r2SCAN meta-GGA predicts that TlLaMo₂O₈(112) [I4̄] has a γ_surf of 0.35 J m-2.